Simulation summary

When an O atom (bonded to 1 In, 2 Ga and 1 Zn; 2.70 Å from the defect) at an O vacancy holding one H (charge +1; as H on metal; the missing O was bonded to 3 In; nearest metals In at 1.9 Å, In at 2.2 Å, In at 2.3 Å, Ga at 2.9 Å and Ga at 3.5 Å) in amorphous InGaZnO4 (cooled at 3 K/ps) is calculated with r2SCAN (remark: such values missed their lab check; a learned potential made the glass), the NQCC C_Q for ¹⁷O is 4.86 MHz and the electric field gradient asymmetry parameter is 0.43.
When an O atom (bonded to 1 In and 2 Ga; to 1 In, 2 Ga and 1 Zn without the defect; 2.02 Å from the defect) at an O vacancy (charge +2; the missing O was bonded to 2 In, 1 Ga and 1 Zn; nearest metals Zn at 2.2 Å, Ga at 2.4 Å, In at 2.4 Å, In at 2.6 Å and Zn at 3.5 Å) in amorphous In-Ga-Zn oxide (In:Ga:Zn = 2:1:1) is calculated with LAK on r2SCAN geometries (remark: such values missed their lab check; a learned potential made the glass), the NQCC C_Q for ¹⁷O is 4.78 MHz.
When an O atom (bonded to 1 In and 2 Zn; 3.56 Å from the defect) at an O vacancy holding one H (charge +1; as H on metal; the missing O was bonded to 3 In and 1 Zn; nearest metals In at 2.1 Å, In at 2.3 Å, Zn at 2.3 Å, In at 2.4 Å and Zn at 3.2 Å) in amorphous oxide with a metal composition of In:Ga:Zn = 4:2:3 is calculated with HSE06 on r2SCAN geometries (remark: such values missed their lab check; a learned potential made the glass), the NQCC C_Q for ¹⁷O is 4.26 MHz.
We ran LAK on r2SCAN geometries on an O atom (bonded to 1 In and 3 Zn; 2.54 Å from the defect) at interstitial H (charge -1; as H on metal; nearest metals In at 1.9 Å, Zn at 1.9 Å, Zn at 2.4 Å, In at 2.5 Å and Ga at 3.2 Å) in amorphous oxide with a metal composition of In:Ga:Zn = 5:1:6 (remark: such values missed their lab check; a learned potential made the glass; usually not the lowest form at this charge) and found that its NQCC C_Q for ¹⁷O is 3.55 MHz.
We ran r2SCAN on an O atom (bonded to 2 Ga and 1 Zn at 1.83 to 1.96 Å) in amorphous oxide with a metal composition of In:Ga:Zn = 3:1:2 (quenched structure 1, no defects) (remark: such values missed their lab check; a learned potential made the glass) and found that its NQCC C_Q for ¹⁷O is 5.35 MHz and its electric field gradient asymmetry parameter is 0.19.
We ran HSE06 on r2SCAN geometries on an O atom (bonded to 1 In and 2 Ga; to 2 In and 1 Ga without the defect; 3.04 Å from the defect) at an O vacancy (charge +2; the missing O was bonded to 1 In and 2 Ga; nearest metals Ga at 1.9 Å, In at 2.5 Å, Ga at 2.7 Å, In at 3.4 Å and Ga at 3.5 Å) in a-InGaO (In:Ga = 1:1) (remark: such values missed their lab check; a learned potential made the glass; includes a lasting rearrangement of the glass; the sign means little, as η is near 1) and found that its NQCC C_Q for ¹⁷O is 3.73 MHz.
We ran LAK on r2SCAN geometries on an O atom (bonded to 2 In and 2 Zn; 2.88 Å from the defect) at interstitial H (charge -1; as a hydroxyl; nearest metals Zn at 2.5 Å, In at 2.7 Å, Zn at 2.7 Å, In at 3.0 Å and Ga at 3.1 Å) in amorphous oxide with a metal composition of In:Ga:Zn = 2:2:1 (remark: such values missed their lab check; a learned potential made the glass; metals trap two of the electrons, and in HSE06 such forms are almost never as stable as charge +1) and found that its NQCC C_Q for ¹⁷O is 2.43 MHz.
When an O atom (bonded to 2 In and 1 Zn; 3.48 Å from the defect) at an O vacancy (charge +2; the missing O was bonded to 2 In and 2 Zn; nearest metals In at 2.4 Å, Zn at 2.7 Å, In at 2.8 Å, Zn at 3.2 Å and In at 3.6 Å) in amorphous In-Ga-Zn oxide (In:Ga:Zn = 2:1:2) is calculated with r2SCAN (remark: such values missed their lab check; a learned potential made the glass; includes a lasting rearrangement of the glass), the NQCC C_Q for ¹⁷O is -4.30 MHz and the electric field gradient asymmetry parameter is 0.68.
We ran r2SCAN on an O atom (bonded to 4 In; 2.68 Å from the defect) at an O vacancy holding one H (charge -1; as H on metal; the missing O was bonded to 1 In and 2 Zn; nearest metals Zn at 1.8 Å, Zn at 2.0 Å, In at 2.2 Å, In at 3.2 Å and Zn at 3.3 Å) in amorphous In-Zn oxide (In:Zn = 1:2) (remark: such values missed their lab check; a learned potential made the glass; it may ionize in a larger cell; metals trap two of the electrons, and in HSE06 such forms are almost never as stable as charge +1; the sign means little, as η is near 1) and found that its NQCC C_Q for ¹⁷O is 2.38 MHz and its electric field gradient asymmetry parameter is 0.91.
We ran r2SCAN on an O atom (bonded to 1 In and 2 Ga; 3.14 Å from the defect) at interstitial H (charge -1; as H on metal; nearest metals In at 1.9 Å, In at 1.9 Å, Ga at 2.7 Å, Zn at 3.0 Å and Zn at 3.0 Å) in amorphous oxide with a metal composition of In:Ga:Zn = 3:1:1 (remark: such values missed their lab check; a learned potential made the glass; usually not the lowest form at this charge; includes a lasting rearrangement of the glass) and found that its NQCC C_Q for ¹⁷O is 3.69 MHz and its electric field gradient asymmetry parameter is 0.74.
When an O atom (bonded to 3 Ga; 2.80 Å from the defect) at an O vacancy holding one H (charge +1; as H on metal; the missing O was bonded to 3 Ga; nearest metals Ga at 1.9 Å, Ga at 2.2 Å, Ga at 2.3 Å, Ga at 3.3 Å and Ga at 3.7 Å) in Ga₂O₃ in the amorphous phase is calculated with HSE06 on r2SCAN geometries (remark: such values missed their lab check; a learned potential made the glass), the NQCC C_Q for ¹⁷O is 7.14 MHz.
When an O atom (bonded to 1 In, 1 Ga and 1 Zn; to 1 In, 1 Ga and 2 Zn without the defect; 3.90 Å from the defect) at interstitial H (charge +1; as a hydroxyl; nearest metals Ga at 2.5 Å, Zn at 2.5 Å, In at 3.0 Å, Ga at 3.4 Å and In at 3.4 Å) in amorphous oxide with a metal composition of In:Ga:Zn = 1:4:1 is calculated with r2SCAN (remark: such values missed their lab check; a learned potential made the glass), the NQCC C_Q for ¹⁷O is 5.34 MHz and the electric field gradient asymmetry parameter is 0.51.
We ran LAK on r2SCAN geometries on an O atom (bonded to 3 Ga; 2.75 Å from the defect) at interstitial H (charge -1; as a hydroxyl; nearest metals Ga at 2.4 Å, Zn at 2.4 Å, Ga at 2.7 Å, Ga at 2.9 Å and Ga at 2.9 Å) in a-GaZnO (Ga:Zn = 2:1) (remark: such values missed their lab check; a learned potential made the glass; metals trap two of the electrons, and in HSE06 such forms are almost never as stable as charge +1; includes a lasting rearrangement of the glass) and found that its NQCC C_Q for ¹⁷O is 4.51 MHz.
When an O atom (bonded to 2 In and 1 Ga; 3.23 Å from the defect) at an O vacancy (charge 0; the missing O was bonded to 3 In; nearest metals In at 1.8 Å, In at 2.2 Å, In at 2.3 Å, In at 2.8 Å and Ga at 3.8 Å) in amorphous In-Ga oxide (In:Ga = 3:1) is calculated with LAK on r2SCAN geometries (remark: such values missed their lab check; a learned potential made the glass), the NQCC C_Q for ¹⁷O is 4.52 MHz.
We ran HSE06 on r2SCAN geometries on an O atom (bonded to 3 Ga; 2.79 Å from the defect) at an O vacancy (charge +2; the missing O was bonded to 1 In and 2 Ga; nearest metals In at 2.2 Å, Ga at 2.2 Å, Ga at 2.3 Å, In at 3.4 Å and Zn at 3.4 Å) in amorphous oxide with a metal composition of In:Ga:Zn = 2:3:1 (remark: such values missed their lab check; a learned potential made the glass) and found that its NQCC C_Q for ¹⁷O is 5.24 MHz.